At the r²SCAN+rVV10//rev-vdW-DF2 level, CH$_{2}$C(O)NC* + O* -> CHC(O)NC* + OH* on Ru (10$\bar{1}$5) (remark: not checked against measurements) shows a Δ$_{r}$E for separately adsorbed species of 0.61 eV.
According to optB88-vdW//rev-vdW-DF2, the reaction MoO(C2H5)Cl2* + H* → MoOCl2* + C2H6* on Mo(110) (remark: this method puts whole depositions too far uphill) has a Δ$_{r}$E for separately adsorbed species of 0.34 eV.
At the rev-vdW-DF2 level, the dissociation step Mo(NH$_{2}$)F$_{3}$(ad) → MoF$_{3}$(ad) + NH$_{2}$(ad) on β-Mo$_{2}$N(001) with mixed Mo/N termination (remark: this method puts whole depositions too far uphill) shows a Δ$_{r}$E for separately adsorbed species of 0.66 eV.
At the rev-vdW-DF2//r²SCAN+rVV10 level, the reaction [C6H5S]* + HfCl4 → Cl* + [C6H5S]HfCl3 at a full inhibitor layer of benzenethiol (bound by PhSH → C6H5S* + ½ H2; 5.4 per nm²) on bare Cu(111) (1.48 nm² cell) (remark: not checked against measurements) shows a final-state energy with products adsorbed, relative to reactants at infinite separation of 0.36 eV and a reaction energy including product desorption, relative to the separated reactants of 0.86 eV.
According to r²SCAN+rVV10//rev-vdW-DF2, CH$_{3}$NC(CH$_{3}$)O* + O* -> CH$_{3}$C(O)NCH$_{2}$* + OH* on Ir (111) (remark: not checked against measurements) has a Δ$_{r}$E for separately adsorbed species of 0.13 eV.
At the HSE06-D3(BJ)//r²SCAN+rVV10 level, the reaction O-H* + APTES → O-Si(OEt)2(C3H8N)* + EtOH (APTES = (3-aminopropyl)triethoxysilane) on a-SiO$_{2}$ with an OH site density of 4.1 sites/nm² (1.45 nm² cell) (remark: not checked against measurements; one patch of a glass that a learned potential made; the slab has a lower form) shows a final-state energy with products adsorbed, relative to reactants at infinite separation of -1.37 eV, a reaction energy including product desorption, relative to the separated reactants of -1.09 eV, an energy of the separated products relative to the separated reactants, with surface annealing of -1.27 eV and a product desorption energy of 0.28 eV.
At the r²SCAN+rVV10 level, the reaction AlEt3 → AlEt2* + Et* (AlEt3 = triethylaluminium) on clean W(110) surface (1.13 nm² cell) (remark: not checked against measurements) shows a final-state energy with products adsorbed, relative to reactants at infinite separation of -3.36 eV.
At the rev-vdW-DF2 level, the reaction Rh(CH3)(PF3)2* → Rh(PF3)2* + CH3* on Rh(111) (remark: this method puts whole depositions too far uphill) shows a Δ$_{r}$E for separately adsorbed species of -0.07 eV.
According to r²SCAN+rVV10//rev-vdW-DF2, the splitting of surface-bound SiI$_{2}$N(C(CH$_{3}$)(NCH$_{3}$))(CH$_{3}$) into surface-bound SiIN(C(CH$_{3}$)(NCH$_{3}$))(CH$_{3}$) and one iodine adatom on the Ni-terminated (100) face of δ-phase Ni$_{2}$Si (unit cell with b < a < c) (remark: not checked against measurements; an adsorbate has partly split) has a Δ$_{r}$E for separately adsorbed species of -1.14 eV.
At the rev-vdW-DF2 level, the reaction Al(N(CH3)2)2(EtCp)* → Al(N(CH3)2)2* + (EtCp)* on Al-terminated RuAl(100) (remark: this method puts whole depositions too far uphill) shows a Δ$_{r}$E for separately adsorbed species of 0.21 eV.